{"compound": "Hf2ZrNbO8", "space_group": "Pmm2", "method": "DFT (PBE)", "energy of formation [eV/atom]": -3.12}